Simulation summary

Crystal & Symmetry & System & Method & Work function [eV] \\
\hline
NaTiS2 & - & (11-20) film, about 10 Å thick & r2SCAN & 3.6 \\
ScNbN2(11-20) & P6_3/mmc, hexagonal & 6.1-Å-thick slab & mBEEF & 3.3 \\
LaRhCuZn(11-20) & R3m, rhombohedral & 6.4-Å-thick slab & PBEsol & 3.7 \\
HfSb2 & I4/mcm & (101) surface, 11.3 Å film & r2SCAN+SOC & 4.4 \\